Simulation summary

With DFT (PBEsol), we obtain for the (010) surface of Zr6C2O (Pnnm) (11.3 Å film) a N(E) within ~0.2 eV of E$_{F}$ of 0.911 states/eV per atom.
With HSE06 hybrid DFT, we obtain for the (100) surface of Ni2Cu13 (P-1) (8.1 Å film) a N(E) within ~0.2 eV of E$_{F}$ of 0.273 states/eV per atom.
With N12, we obtain for the (0001) surface of Mg4Cu2Zn (R-3m) (21.1 Å film) a N(E) within ~0.2 eV of E$_{F}$ of 0.328 states/eV per atom.
Calculations on the (100) surface of MoAl (P4/nmm) (8.0 Å film) with vdW-DF-cx yield a N(E) within ~0.2 eV of E$_{F}$ of 0.904 states/eV per atom.